Within r2SCAN+U, CdCoGe2O6 in C2/c is found to have a shortest Ge–O distance of 1.72 Å, a shortest Co–O distance of 2.09 Å and a shortest Cd–O distance of 2.23 Å. Within r2SCAN, Sr3Pt5In6 in Pmmn is found to have a shortest Pt–In distance of 2.74 Å, a shortest Sr–In distance of 3.17 Å and a shortest Sr–Pt distance of 3.18 Å. Within r2SCAN, LiVN2 in I-42d is found to have a shortest V–N distance of 1.80 Å and a shortest Li–N distance of 2.11 Å. PdPt4Zn2 in R-3m was studied in r2SCAN, where its shortest Pt–Zn distance equals 2.61 Å and its distance between nearest palladium atoms equals 2.78 Å. rock-salt CsBr in Fm-3m was studied in r2SCAN+rVV10, where its shortest Cs–Br distance equals 3.61 Å. Within r2SCAN+rVV10, SrIn2PaCl8 in Pmmm is found to have a shortest Pa–Cl distance of 2.74 Å, a shortest Sr–Cl distance of 2.99 Å and a shortest In–Cl distance of 3.04 Å. Cu3ZnV4O14 in P1 was studied in r2SCAN, where its shortest V–O distance equals 1.65 Å, its shortest Cu–O distance equals 1.89 Å and its shortest Zn–O distance equals 1.98 Å. Within r2SCAN, Sc4FePt in C2/c is found to have a shortest Sc–Fe distance of 2.63 Å and a shortest Sc–Pt distance of 2.77 Å. La2MnSbO7 in Imma was studied in r2SCAN+U, where its shortest Mn–O distance equals 1.98 Å, its shortest Sb–O distance equals 1.98 Å and its shortest La–O distance equals 2.28 Å. La5Ge3S in P63/mcm was studied in r2SCAN, where its shortest La–S distance equals 2.91 Å and its shortest La–Ge distance equals 3.17 Å. Within r2SCAN, TbCoGa5 in P4/mmm is found to have a shortest Co–Ga distance of 2.45 Å and a shortest Tb–Ga distance of 2.96 Å. LaYAgAu in Amm2 was studied in r2SCAN, where its shortest Ag–Au distance equals 3.03 Å, its shortest La–Au distance equals 3.12 Å and its shortest Y–Au distance equals 3.13 Å. Within r2SCAN+rVV10, C11H9N5OS in P-1 is found to have a shortest H–N distance of 1.05 Å, a shortest C–H distance of 1.08 Å, a shortest C–N distance of 1.29 Å, a distance between nearest nitrogen atoms of 1.31 Å, a shortest C–O distance of 1.36 Å and a distance between nearest carbon atoms of 1.38 Å. La3PdGe2 in Pnma was studied in r2SCAN, where its shortest Pd–Ge distance equals 2.70 Å and its shortest La–Pd distance equals 3.04 Å. Pd6Cu5P in Immm was studied in r2SCAN, where its shortest Pd–P distance equals 2.42 Å and its shortest Pd–Cu distance equals 2.51 Å. Ba5PtAg2O in Cmc21 was studied in r2SCAN, where its shortest Ba–O distance equals 2.39 Å, its shortest Ba–Pt distance equals 3.04 Å and its shortest Ba–Ag distance equals 3.45 Å.